Task: estimate the ωB97M(2)//PBE0-D3(BJ) result for the gas-phase reaction BiPh3 → BiPh2 + Ph (remark: not checked against measurements).
Answer: bond-breaking enthalpy at 298 K 267.0 kJ mol⁻¹

Q: What does ωB97M-V//ωB97X-D3(BJ) give for the gas-phase dissociation CrO2Me2⁺ (rearranged) → Cr(O)Me2 + O⁺ (remark: not checked against measurements; unsure, as CCSD(T) disagrees; the double hybrid and the other functionals disagree)?
A: The reaction energy for dissociation at 0 K is 10.36 eV.

Task: estimate the r2SCAN result for an In atom (with a share of the trapped electrons; neighbours O at 2.11, 2.20, 2.23, 2.37 and 2.41 Å; nearest metal Ga at 2.87 Å; 1.83 Å from the defect) at an O vacancy (charge 0; the missing O was bonded to 1 In, 1 Ga and 1 Zn; nearest metals Ga at 1.4 Å, In at 1.8 Å, Zn at 2.0 Å, In at 3.6 Å and In at 3.8 Å) in amorphous In-Ga-Zn oxide (In:Ga:Zn = 2:1:1) (remark: not checked against measurements; a learned potential made the glass; with the core hole its sign may differ).
Answer: In 1s binding energy shift without final-state effects, relative to the In average in the defect-free film 0.06 eV and In 1s binding energy shift without final-state effects, relative to the same atom in the absence of the defect 0.57 eV

Q: What does r2SCAN+rVV10 give for a surface Ir atom (bonded to O and 9 Ir, and to C and Co of the adsorbate; 1.1 Å below the adsorbate-free surface's top heavy atom) beside reacted CoCp(CO)2 (split into C6H5CoO (on Ir) and CO (on Ir)) on (2×2) phase of fcc-site O on Ir(111) at 1/4 ML coverage (coverage = 0.98/nm2) (remark: other products may be lower)?
A: The Ir–O bond length is 2.06 Å, the smallest bond length d(Ir–Ir) is 2.64 Å, the longest Ir-Ir bond distance is 2.84 Å, the Ir(surface)-C(adsorbate) bond distance is 2.20 Å and the Ir(surface)-Co(adsorbate) bond distance is 2.52 Å.

Q: What does PBEsol on r2SCAN+rVV10 geometries give for a free-standing (001) film of 6 cation layers cut from polar orthorhombic (Pca21) ZrO2 (polar axis c, with 1 H2O taken up on each face and 1 × (H⁺ taken off on the positive face and H⁺ added on the negative face) per 27 Å² cell) (remark: not checked against measurements)?
A: The surface energy (mean of both faces, relative to the crystal and free H2O at 0 K) is 0.63 J m⁻², the energy measured from the monoclinic (P21/c) bulk and a reservoir of free H2O at 0 K is 228.0 meV per cation and the ΔE_bulk of the parent phase relative to the m-phase (P21/c) is 52.3 meV per cation.

Q: What does r2SCAN give for a W atom (bonded to 1 Cl at 2.58 Å and 10 W at 2.59 to 3.21 Å; bonded to the added Cl; in the electrode's outer plane) at Cl on O's site (2.1 Å into the monoclinic HfO2(010) from the electrode's outer plane) in a stack of monoclinic HfO2(010) between W(110) electrodes with 5.6 more O per nm² (remark: one small model of the interface; includes a wider rearrangement of the stack; atoms move off their sites)?
A: The ground-state net Bader charge on the tungsten atom is 0.05 e.

Q: What does r2SCAN give for Hg on Ga's site in InGaZnO4 (space group P2/m) (with its cations ordered, in its lowest form at each charge) (remark: not checked against measurements)?
A: The relaxation volume at charge +1, Fermi level at the top of the valence band is 11.9 Å3, the Ω_rel for q = +1 with EF at the conduction-band minimum is 15.1 Å3, the change in formation energy per unit tensile biaxial strain in the (001) plane for charge state +1 with the Fermi level at the valence band maximum is -110 meV/% and the rate of change of formation energy with axial tensile strain, stress applied along [100] only, charge +1, electron chemical potential at the valence band maximum is -38 meV/%.

Q: What does r2SCAN+rVV10 give for the reaction Ta-O + H2O → Ta-OH + H-O of one molecule with one Ta-O bond in amorphous Ta2O5 (at one 2.06 Å bond picked for a low transition state, with the attacked Ta bonded to 5 O, and the leaving O to 2 Ta at an angle of 139° to the bond, in the product) (remark: a learned potential made the glass; other bonds change too; the attacked bond doesn't fully break)?
A: The partial charge of the attacked tantalum from Bader analysis is 2.93 e, the partial charge (Bader) on the leaving O is -1.25 e, the Bader charge on the O atom of the molecule is -1.27 e and the Bader charge of the transferred hydrogen is 0.66 e.

Task: estimate the ωB97M-V/C-PCM//B3LYP-D4 with no outer waters result for [Sn(OH)6]²⁻(aq) + H2O2(aq) ⇌ [Sn(HO2)(OH)5]²⁻(aq) + H2O (ligand, in any protonation state: peroxide) (remark: not checked against measurements, and ωB97M-V/SMD's mean absolute error on binding constants is 8.1 log units).
Answer: common logarithm of the reaction equilibrium constant at 25 °C 3.6

Task: estimate the r2SCAN+rVV10 on rev-vdW-DF2 geometries result for an ordered monolayer of the amine C6H7N (R-NH2 → RNH2*, R = phenyl) on bare Cu(111) (5.21 molecules per nm², 2 per cell) (remark: not checked against measurements).
Answer: substrate workfunction (WF) before SAM deposition 4.95 eV

Task: estimate the r2SCAN result for amorphous SrTiO3 with one added Cu atom (for q = +1, averaged over cells with only the lowest-energy site of each counted) (remark: a learned potential made the glass).
Answer: q_Bader(Cu) 0.58 e and total spin moment M_tot 0 Bohr magnetons

Task: estimate the rev-vdW-DF2 result for Al/Co-terminated CoAl(110) with one Co atom 0.2 Å below the surface replaced by B (remark: this method missed its lab check on pure metals; reference state: run without spin, though it may be magnetic).
Answer: segregation energy E_seg with respect to the same type of site at a depth of 4.1 Å (negative if this site is favoured) -1.39 eV

Q: What does r2SCAN give for an O atom (bonded to 4 Al at 1.79 to 2.16 Å; 3.9 Å into the amorphous Al2O3 from the electrode's outer plane) in a stack of metal-insulator-metal stack (amorphous Al2O3, TiN(001) electrodes, O excess of 5.2 atoms/nm²) (remark: one small model of the interface; the stack has a lower, rebuilt form)?
A: The ground-state net Bader charge on the oxygen atom is -1.74 e and the screening charge (electrons gained) on the core-hole atom in bands within roughly 1 eV of EF is 0.00.

Task: estimate the r2SCAN-D4//ωB97X-D3(BJ) result for the gas-phase dissociative ionization e⁻ + Ti(OtBu) → Ti + OtBu⁺ (rearranged) + 2 e⁻ (remark: not checked against measurements; a ground state's spin is unsure).
Answer: thermodynamic threshold energy at 0 K 10.32 eV

Task: estimate the r2SCAN-D4/SMD//B3LYP-D4 with no outer waters result for the aqueous equilibrium [Zr(O2)(OH)2(H2O)2] + H2O2 ⇌ [Zr(O2)2(H2O)4] (ligand, in any protonation state: peroxide) (remark: not checked against measurements, and ωB97M-V/SMD's mean absolute error on binding constants is 8.1 log units).
Answer: common logarithm of the reaction equilibrium constant at 25 °C 2.4

Q: What does transition-state theory on optB88-vdW//r2SCAN+rVV10 give for Mo(CO)6 adsorbed on a full inhibitor layer of methanesulfonic acid (bound by MeSO3H → CH3SO3* + ½ H2; 6.1 per nm²), less one molecule per cell, on clean tungsten (110) surface (1.48 nm² supercell, gas pressure 10 Pa) (remark: not checked against measurements; the reference layer relaxed to a lower form; with estimated vibrations)?
A: The log10 of the equilibrium fractional coverage by the intact molecule at 250 °C, ignoring reactions is -8.2.

Q: What does PBEsol give for C_i in intermetallic Pd2Al3 (space group P-3m1) (remark: not checked against measurements)?
A: The defect formation energy relative to the lowest-energy C site at the Pd-rich limit where a native defect becomes spontaneous is 0.00 eV, the defect formation energy relative to the lowest-energy C site at the Al-rich limit where a native defect becomes spontaneous is 0.90 eV and the E_f − E_f,min for C sites at mid-range chemical potentials is 0.44 eV.

Q: What does HSE06 on r2SCAN+rVV10 geometries give for the polar Pca2₁ phase of ZrO2 with 3.12 cat.% Ca and compensating vacancies on 1.56% of O sites (on a (001) polar-phase template at +1% epitaxial strain, in its own energetically favored orientation, one Zr31CaO63 quasirandom configuration) (remark: not checked against measurements)?
A: The top of the occupied states relative to that of the polar orthorhombic Pca2_1 film, anion-aligned is -0.01 eV and the conduction band minimum relative to that of the polar Pca21 film (aligned at the anions) is 0.03 eV.

Q: What does r2SCAN give for Ti-doped polar orthorhombic ZrO2 (Pca2₁) with Ti on 12.5% of cation sites (biaxially strained (0%) (111) film, one Zr28Ti4O64 special quasi-random supercell, monodomain state, direction 1 the long axis and direction 3 the polar axis, with P measured from fluorite) (remark: not checked against measurements)?
A: The elastic constant C11 is 209 GPa, the elastic constant C22 is 352 GPa, the elastic constant C33 is 355 GPa, the elastic constant C23 is 104 GPa, the elastic constant C13 is 41 GPa and the elastic constant C12 is 69 GPa.

Q: What does RPBE + harmonic transition-state theory on rescaled rev-vdW-DF2 geometries and vibrations give for inward diffusion of N at the Si-terminated tetragonal MoSi2(112) surface (1.2 N atoms/nm², from its most stable site on the surface to that up to 2.15 Å deep) (remark: not checked against measurements)?
A: The log₁₀[k(200 °C)/s⁻¹] is -11.3, the log₁₀[k(300 °C)/s⁻¹] is -7.1 and the log₁₀[k(400 °C)/s⁻¹] is -4.0.

Task: estimate the ωB97M-V without VV10//ωB97X-D3(BJ) result for gaseous SiMe3(SMe) (name: (methanethiolato)trimethylsilane).
Answer: molecular dipole moment 1.65 D

Q: What does r2SCAN give for C_O in corundum (aluminum(III) oxide) (defect charge -1, spin magnetic moment 1 μB)?
A: The C displacement from the ideal lattice site is 0.02 Å.

Task: estimate the r2SCAN-D4//ωB97X-D3(BJ) result for the gas-phase ion-pair formation e⁻ + Me2O → OCH3⁺ (rearranged) + CH3⁻ + e⁻ (parent molecule: dimethyl ether) (remark: not checked against measurements).
Answer: thermodynamic threshold energy at 0 K 10.71 eV

Task: estimate the HSE06 on r2SCAN geometries result for an O atom (bonded to 3 In and 1 Ga; to 2 In and 1 Ga without the defect; 3.70 Å from the defect) at interstitial H (charge +1; as a hydroxyl; nearest metals Zn at 2.5 Å, In at 2.7 Å, In at 2.7 Å, In at 2.7 Å and Zn at 2.9 Å) in amorphous In-Ga-Zn-O (In:Ga:Zn = 2:1:3) (remark: such values missed their lab check; a learned potential made the glass; includes a lasting rearrangement of the glass).
Answer: oxygen-17 quadrupolar coupling C_Q -2.43 MHz